Computed values

Within PBEsol, the (11-20) facet of chromium manganese telluride (CrMnTe$_2$) [P-3m1, No. 164] (film 4.1 angstroms in thickness) is found to have a magnetic moment per atom of 1.86 μ_B/atom.
Within PBEsol, a sheet of Zr4Se4TeS3 is found to have a formation energy per atom of -1.36 eV atom⁻¹.